First-principles data

At the HSE06@PBE level, the (110) surface of zinc-blende ZnS in F-43m (3.8 Å film) shows a calculated minimum direct energy gap of 3.942 eV. As measured, bulk ZnS (sphalerite, F-43m) has a band gap of 3.54 eV (298 K).

At the SevenNet-0 (machine-learned potential) level, Ni4Fe3 in C2/m, monoclinic shows a mean atomic volume of 11.0 Å³ per atom.

At the WC level, AuAg in P4/mmm, tetragonal shows a mean atomic volume of 16.9 Å³ per atom.

According to HSEsol, a neutral I vacancy (4-fold site) in BaI2 in P31m (27-atom cell) has a calculated maximum gap around the Fermi energy of 3.110 eV, a calculated E_gap (HOMO-LUMO) of 0.584 eV, a net magnetic moment of the simulation cell (spin only) of 1 μ_B and a maximum atom-resolved spin moment of 0.022 μ_B.